When Co at the Ag position in chlorargyrite (AgCl) (1 out of 16) is calculated with HISS, the computed HOMO-LUMO energy gap ΔEHL is 1.523 eV, the net μ_spin per cell is 2 μ_B and the max. atomic spin moment ms is 1.936 μ_B.